compound & case & method & highest harmonic vibrational frequency [cm-1] \\
\hline
[Rh(NO$_3$)(H$_2$O)$_5$]²⁺ complex in water & octahedral, singlet, ligand bound by 1 O; ligand, in any protonation state: nitrate & B3LYP-D4/C-PCM with no outer waters & 3759 \\
[Mn(C$_2$O$_4$)(H$_2$O)$_4$]⁺ cation in water & octahedral, quintet, ligand bound by 2 carboxyl O; ligand, in any protonation state: oxalate & B3LYP-D4/C-PCM with no outer waters & 3824 \\
aqueous [Rh(C$_3$H$_4$N$_2$)(H$_2$O)$_5$]³⁺ ion & octahedral, singlet, ligand bound by 1 ring N, protonated at ring N; ligand, in any protonation state: imidazole & B3LYP-D4/C-PCM with no outer waters & 3775 \\
[VOF(OH)$_3$]2− in water & distorted square pyramidal, doublet & B3LYP-D4/C-PCM with no outer waters & 3798 \\
[Y(NH$_2$O)(H$_2$O)$_6$]²⁺ complex in water & distorted dodecahedral, singlet, ligand bound by 1 O on N and 1 amine N; ligand, in any protonation state: hydroxylamine & B3LYP-D4/C-PCM with no outer waters & 3843 \\
[Cu(H$_2$P$_2$O$_7$)(H$_2$O)$_2$]⁻ dissolved in water & distorted T-shaped, singlet, ligand bound by 1 phosphoryl O, protonated at phosphoryl O ×2; ligand, in any protonation state: pyrophosphate & B3LYP-D4/C-PCM with no outer waters & 3820 \\